Calculated properties

Q: What does optB88-vdW//rev-vdW-DF2 give for the reaction CH3NC(CH3)NC* → CH2NC(CH3)NC* + H* on Co/Si-terminated CoSi(100) (remark: the same calculation in rev-vdW-DF2 missed its lab check)?
A: The activation barrier from the adsorbed reactant is 0.77 eV.

Q: What does ωB97M-V without VV10//ωB97X-D3(BJ) give for gaseous TiH2F2 (name: difluorodihydridotitanium)?
A: The dipole moment is 0.47 D.

Task: estimate the r2SCAN result for AlN (P6₃mc) (wurtzite, (0001)[21̄1̄0] shear, all other stress components relaxed).
Answer: distance between the Al-N neighbours that the load stretches most (at 0% shear strain) 1.887 Å, distance between the Al-N neighbours that the load stretches most (at 1.4% shear strain) 1.890 Å, distance between the Al-N neighbours that the load stretches most (at 3.5% shear strain) 1.895 Å, distance between the Al-N neighbours that the load stretches most (at 7% shear strain) 1.903 Å, distance between the Al-N neighbours that the load stretches most (at 10.5% shear strain) 1.912 Å and distance between the Al-N neighbours that the load stretches most (at 14% shear strain) 1.922 Å

Task: estimate the HSE06 result for L12 Pt₃In (crystal structure from r2SCAN).
Answer: mean Fermi velocity 5.75 ×10⁵ m/s